First-principles data

| crystal | case | theory | remark | enthalpy relative to the separated reactants at 298 K [kJ mol⁻¹] |
|---|---|---|---|---|
| encounter complex in the gas-phase protolytic reaction of Al(NH2)2F with NH3 yielding Al(NH2)3 and HF | calculated as a singlet | PW6B95-D3(BJ)//ωB97X-D3(BJ) | not checked against measurements | -99.2 |
| encounter complex in the gas-phase protolytic reaction of Ni(NH2)Cl with NH3 yielding Ni(NH2)2 and HCl | spin multiplicity 3 | ωB97M-V//ωB97X-D3(BJ) | not checked against measurements | -99.1 |
| reactant complex (RC) for the abstraction Ta(CH3)3Cl2(g) + O(g) → Ta(CH2)(CH3)2Cl2(g) + OH(g) | spin multiplicity 3 | ωB97M-V//ωB97X-D3(BJ) | not checked against measurements | -267.8 |
| pre-reaction complex of the gas-phase insertion Al(CH3)2Cl + GeH2 → Al(GeH2CH3)(CH3)Cl | calculated as a singlet | r²SCAN-D4//ωB97X-D3(BJ) | not checked against measurements | -127.4 |
| encounter complex in the gas-phase protolytic reaction of Ta(CH3O)3Cl2 with CH3OH yielding Ta(CH3O)4Cl and HCl | calculated as a singlet | r²SCAN-D4//ωB97X-D3(BJ) | not checked against measurements | -75.4 |
| the reactant complex of the gas-phase protolysis WH2Cp2 + CH3C(O)OH → WH(CH3C(O)O)Cp2 + H2 | singlet | PBE0-D3(BJ)//ωB97X-D3(BJ) | not checked against measurements | -39.8 |
| encounter complex in the gas-phase protolytic reaction of InF3 with CH3SH yielding In(CH3S)F2 and HF | calculated as a singlet | PW6B95-D3(BJ)//ωB97X-D3(BJ) | not checked against measurements | -102.4 |
| the reactant complex of the gas-phase protolysis Ti(CH3)Cl3 + (CH3)3CNH2 → Ti((CH3)3CNH)(CH3)Cl2 + HCl | singlet | PW6B95-D3(BJ)//ωB97X-D3(BJ) | not checked against measurements | -70.5 |
| reactant-side complex along the gas-phase abstraction path from RuCl2(CO)3 + SiCl3 to RuCl(CO)3 + SiCl4 | total electron spin 1/2 | PW6B95-D3(BJ)//ωB97X-D3(BJ) | not checked against measurements | -137.5 |
| gas-phase Zn(C2H5)2 + Si2Cl6 silylation product complex before separation into Zn(SiCl3)(C2H5) and SiCl3CH2CH3 | calculated as a singlet | PBE0-D3(BJ)//ωB97X-D3(BJ) | not checked against measurements | -105.5 |
| In(C2H5)2F···Zn(C2H5)F product complex formed by gas-phase ligand exchange between In(C2H5)F2 and Zn(C2H5)2 | calculated as a singlet | PBE0-D3(BJ)//ωB97X-D3(BJ) | not checked against measurements | -191.3 |
| reactant complex of the gas-phase ligand exchange Sc(MeCp)3 + Al(CH3)3 → Sc(MeCp)2(CH3) + Al(MeCp)(CH3)2 | calculated as a singlet | ωB97M-V//ωB97X-D3(BJ) | not checked against measurements | -57.6 |
| reactant complex of the gas-phase oxidative addition Rh(C2H4)Cp + H2S → RhH(C2H4)Cp(SH) | calculated as a singlet | ωB97M-V//ωB97X-D3(BJ) | not checked against measurements | -103.2 |
| an intermediate of the gas-phase ligand exchange Co(acac)2 + BCl3 → Co(acac)Cl + BCl2OC(CH3)(CHC(CH3)(O)) | quartet, with both the old and the new bonds; acac: acetylacetonate | PBE0-D3(BJ)//ωB97X-D3(BJ) | not checked against measurements | -84.4 |
| In(CH3)3···(CH3)2NNH2 reactant complex on the gas-phase protonolysis pathway to In(CH3N(CH3)NH)(CH3)2 + CH4 | calculated as a singlet | ωB97M-V//ωB97X-D3(BJ) | not checked against measurements | -77.8 |
| pre-reaction complex of the gas-phase oxidative addition RhCl(CO)2 + H2S → RhH(SH)Cl(CO)2 | calculated as a singlet | PW6B95-D3(BJ)//ωB97X-D3(BJ) | not checked against measurements | -106.2 |
| reactant complex of the gas-phase abstraction Cu(acac)2 + Cl → Cu(CH3C(O)CHC(CH2)O)(acac) + HCl | triplet; acac: acetylacetonate | r²SCAN-D4//ωB97X-D3(BJ) | not checked against measurements | -106.2 |
| the product complex of the gas-phase protolysis Ni(CH2CHCH2)Cp + HN(CH3)2 → Ni(N(CH3)2)Cp + CH3CHCH2 | singlet | ωB97M-V//ωB97X-D3(BJ) | not checked against measurements | 16.9 |
| reactant complex of the gas-phase reaction MoO2(acac)2 + cyclo[NHSiH2NHSiH2] → MoO2(cyclo[NSiH2NHSiH2])(acac) + Hacac | singlet; second reactant: a molecular model of a silazane ring of two Si; surface modeled: silicon nitride; Hacac: acetylacetone (enol), acac: acetylacetonate | ωB97M-V//ωB97X-D3(BJ) | not checked against measurements; a structure keeps a stray imaginary mode | -32.4 |
| reactant complex of the gas-phase abstraction Al(CH3CH(CH3)O)(CH3)2 + NH2 → Al(CH3C(CH3)O)(CH3)2 + NH3 | total electron spin 1/2 | ωB97M-V//ωB97X-D3(BJ) | not checked against measurements | -119.5 |
| reactant complex of the gas-phase abstraction Ti(N(CH3)2)3Cp + CH3 → Ti(CH3NCH2)(N(CH3)2)2Cp + CH4 | total electron spin 1/2 | PBE0-D3(BJ)//ωB97X-D3(BJ) | not checked against measurements | -7.6 |
| the reactant complex of the gas-phase reaction Si(CH3)3(OCH3) + SiCl(OSiH3)3 → SiCl(CH3)3 + Si(OCH3)(OSiH3)3 | singlet; second reactant: a molecular model of a chloride; surface modeled: silica | r²SCAN-D4//ωB97X-D3(BJ) | not checked against measurements | -27.4 |
| pre-reaction complex of the gas-phase oxidative addition Mo(CH2CHCHCH2)2 + SiH2Cl2 → Mo(CH2CHCHCH2)2(SiH2Cl)Cl | spin multiplicity 3 | ωB97M-V//ωB97X-D3(BJ) | not checked against measurements | -32.1 |
| pre-reaction complex of the gas-phase insertion InF3 + SiF2 → In(SiF3)F2 | calculated as a singlet | ωB97M-V//ωB97X-D3(BJ) | not checked against measurements | -115.2 |
| gas-phase ligand-exchange intermediate (reactants WHF5 + AlH3, products WH2F4 + AlH2F) | spin singlet, original and newly formed bonds coexisting | PBE0-D3(BJ)//ωB97X-D3(BJ) | not checked against measurements | -172.5 |
| intermediate species formed as W(NH2)3Cl3 and NH3 undergo gas-phase protonolysis to W(NH2)4Cl2 and HCl | singlet state, with the old H-N and the new W-N as its only reacting bonds | r²SCAN-D4//ωB97X-D3(BJ) | not checked against measurements | -32.1 |
| W(CH3)Br4···Al(CH3)2Br product complex formed by gas-phase ligand exchange between WBr5 and Al(CH3)3 | total electron spin 1/2 | ωB97M-V//ωB97X-D3(BJ) | not checked against measurements; strong spin-orbit coupling is left out | -154.6 |
| RC of the gas-phase protolysis Ni(acac)2 + (CH3)3CNH2 -> Ni((CH3)3CNH)(acac) + Hacac | triplet; Hacac: acetylacetone (enol), acac: acetylacetonate | PBE0-D3(BJ)//ωB97X-D3(BJ) (ωB97X-V for some structures) | not checked against measurements; a ground state's spin is unsure | -87.9 |
| reactant complex of the gas-phase protolysis Si(CH3)3(N(CH3)2) + CH3CH2OH → Si(CH3)2(N(CH3)2)(OCH2CH3) + CH4 | calculated as a singlet | PW6B95-D3(BJ)//ωB97X-D3(BJ) | not checked against measurements | -25.6 |
| post-reactive complex in the gas-phase reaction of InF3 with PH3 to give In(PH2)F2 and HF | calculated as a singlet | PBE0-D3(BJ)//ωB97X-D3(BJ) | not checked against measurements | -100.7 |
| encounter complex in the gas-phase protolytic reaction of WBr5 with CH3OH yielding W(CH3O)Br4 and HBr | total electron spin 1/2 | PW6B95-D3(BJ)//ωB97X-D3(BJ) | not checked against measurements; strong spin-orbit coupling is left out | -71.0 |
| SiHCl2CH3···Ga(CH3)2Cl product complex formed by gas-phase ligand exchange between SiHCl3 and Ga(CH3)3 | calculated as a singlet | PW6B95-D3(BJ)//ωB97X-D3(BJ) | not checked against measurements | -101.0 |